When the (100) surface of GaAl (space group Aem2) (18.3 Å film) is calculated with DFT (PBE), the calculated E<sub>gap</sub> is 0.00 eV.